DFT results

| compound | symmetry | system | method | remark | result |
|---|---|---|---|---|---|
| C-type yttrium oxide | - | Ge_Y-Hᵢ, charge +1, spin 1/2, on the Y site with 6 O at a mean 2.28 Å, about C1 symmetry, nucleus: Y with 6 O at 2.22 to 2.33 Å, 3.71 Å from the atom with the most spin | HSE06 | this charge is never the stable one; the isotropic part lacks core polarization | smallest-magnitude principal component of A(⁸⁹Y) -6.71 MHz; intermediate-magnitude principal value of the ⁸⁹Y hyperfine tensor -6.75 MHz; ⁸⁹Y hyperfine A-tensor eigenvalue of largest magnitude -8.95 MHz |
| nickel disilicide | Fm3̄m, no. 225 | copper atoms randomly occupying silicon lattice sites, 12.1 per 100 lattice sites, or 18% of the Si sites | LDA on PBEsol geometries | - | density of states at the Fermi level 0.31 states/(eV atom) |
| zincblende indium arsenide | - | vanadium incorporated on the In sublattice, neutral, 2 unpaired electrons, 1e20 defects/cm³ | r²SCAN + T-matrix and Boltzmann transport | this method missed its lab check; leaves out scattering by the defect's spin or reorientation; the host's gap nearly or wholly closes in this functional | phononic thermal conductivity kph at 200 K 26.7 W/m-K; phononic thermal conductivity kph at 400 K 13.5 W/m-K; phononic thermal conductivity kph at 600 K 8.65 W/m-K |
| H-Ge(100) surface (2×1, 1 H on each dimer atom) | - | etch step (*Ge)2(*GeH)Ge• + C2F6(g) → (*Ge)2(*GeH)GeF + CF3(CF2)(g) (the dangling bond taking F from C2F6), 1.28 nm² cell | HSE06-D3(BJ)//r²SCAN+rVV10 with a ωB97M-V cluster correction | not checked against measurements | initial-state adsorption energy Ead (negative for binding) -0.21 eV; reaction energy from separated reactants to separated products 0.61 eV; E(adsorbed products) − E(separated reactants) 0.36 eV; desorption energy of the gas-phase product 0.25 eV |